Simulation summary

At the DFT-LDA level, CrAu2 (Pnma) (remark: not the ground state; doubtful: it includes the strain energy of another functional's geometry) shows a ΔH_f of 0.33 eV atom⁻¹.
At the r2SCAN meta-GGA level, Ag4CuIn5 (P3m1) shows a ΔH_f of 0.07 eV atom⁻¹.
At the optB88-vdW level, Hf3Cr2In3 (Immm) (spins ferromagnetic) (remark: doubtful: it includes the strain energy of another functional's geometry) shows a ΔH_f of 0.10 eV atom⁻¹.
According to r2SCAN meta-GGA, Ge2W (I4/mmm) has a ΔH_f of 0.13 eV atom⁻¹.
At the DFT (PBEsol) level, kesterite-type Cu2HgSnSe4 shows a ΔH_f of -0.26 eV atom⁻¹.
At the HSE06 hybrid DFT level, URhP2 (P4/nmm) (remark: doubtful: it includes the strain energy of another functional's geometry) shows a ΔH_f of -1.00 eV atom⁻¹.
At the SCAN level, RuAl3 (P6_3/mmc) (remark: doubtful: it includes the strain energy of another functional's geometry) shows a ΔH_f of -0.64 eV atom⁻¹.
At the WC level, Ta2WMo5 (I4/mmm) (remark: doubtful: it includes the strain energy of another functional's geometry) shows a ΔH_f of -0.13 eV atom⁻¹.
According to DFT-LDA, Pb2H2Cl4 (P2_1/c) (remark: doubtful: it includes the strain energy of another functional's geometry) has a ΔH_f of -0.67 eV atom⁻¹.
At the RPA@r2SCAN level, LiTlO (P63mc) shows a ΔH_f of -1.22 eV atom⁻¹.
At the SevenNet-0 (machine-learned potential) level, K2BaPtO4 (I-4m2) shows a ΔH_f of -1.50 eV atom⁻¹.
At the PET-OMAD-S (machine-learned potential) level, ScIn2Al2As5 (R3m) shows a ΔH_f of -0.39 eV atom⁻¹.